Calculated properties

DFT (LDA) run on rock-salt lanthanum monotelluride (Fm-3m) finished: density of states N(E) averaged over approximately EF ± 0.2 eV = 0.592 states/eV per atom, Fermi-surface average of vF = 8.095 10⁵ m/s
LDA (VWN) run on zinc-blende gallium bismide finished: density of states N(E) averaged over approximately EF ± 0.2 eV = 0.117 states/eV per atom
DFT-PBEsol run on trigonal Nb2Mn (0001) surface (P-3m1), 8.5 Å thick film (remark: doubtful) finished: density of states N(E) averaged over approximately EF ± 0.2 eV = 0.878 states/eV per atom
DFT (r2SCAN) run on monoclinic PdTaNbSe6 (Cm) finished: density of states N(E) averaged over approximately EF ± 0.2 eV = 0.134 states/eV per atom
DFT-PBEsol run on orthorhombic VTiSi2 (010) surface (Cmmm), 6.3 Å thick film finished: density of states N(E) averaged over approximately EF ± 0.2 eV = 0.802 states/eV per atom, spin polarization near EF = -8.72 %, maximum local spin moment = 0.670 Bohr magnetons
DFT-PBE run on CsCl-type LaHg (110) surface (Pm-3m), 16.6 Å thick film finished: density of states N(E) averaged over approximately EF ± 0.2 eV = 1.331 states/eV per atom
DFT (LDA) run on orthorhombic TiAsTe (100) surface (Immm), 7.1 Å thick film (remark: doubtful) finished: density of states N(E) averaged over approximately EF ± 0.2 eV = 0.520 states/eV per atom
DFT-PBE run on rhombohedral La2CoNi (11-20) surface (R3m), 8.1 Å thick film (remark: doubtful: the cell's symmetry or starting geometry may have kept it from a lower structure) finished: density of states N(E) averaged over approximately EF ± 0.2 eV = 0.763 states/eV per atom
DFT-PBE run on tetragonal Pd4Se (001) surface (P-42_1c), 5.6 Å thick film finished: density of states N(E) averaged over approximately EF ± 0.2 eV = 0.821 states/eV per atom
DFT (LDA) run on CoCu2 (I4/mmm), (001) surface, 11.0 Å film finished: density of states N(E) averaged over approximately EF ± 0.2 eV = 0.924 states/eV per atom, spin polarization near EF = -64.27 %, maximum local spin moment = 1.641 Bohr magnetons
DFT-PBEsol run on hexagonal iron monosilicide (FeSi) (P6_3/mmc), (10-10)-oriented surface, 7.2 Å thick film finished: density of states N(E) averaged over approximately EF ± 0.2 eV = 0.937 states/eV per atom, spin polarization near EF = -18.95 %, maximum local spin moment = 0.989 Bohr magnetons
DFT (r2SCAN) run on tantalum(IV) carbide (TaC), (110) film, with a thickness of about 8 Å (remark: doubtful) finished: density of states N(E) averaged over approximately EF ± 0.2 eV = 0.383 states/eV per atom
PBE+D3(BJ) run on trigonal VTeSe (P3m1), sheet, 1-layer-thick film (remark: doubtful) finished: density of states N(E) averaged over approximately EF ± 0.2 eV = 0.484 states/eV per atom, spin polarization near EF = -11.49 %
PBE+D3(BJ) run on TiSeTe (P3m1), sheet, 2 layers finished: density of states N(E) averaged over approximately EF ± 0.2 eV = 0.426 states/eV per atom
DFT-PBE run on columbium (Nb), (111) film, thickness ~10 Å, Au replacing the outermost Nb atoms (remark: doubtful) finished: density of states N(E) averaged over approximately EF ± 0.2 eV = 1.073 states/eV per atom
DFT-PBEsol run on fluorite-type CoSi2 (Fm-3m) finished: density of states N(E) averaged over approximately EF ± 0.2 eV = 0.350 states/eV per atom, Fermi-surface average of vF = 7.368 10⁵ m/s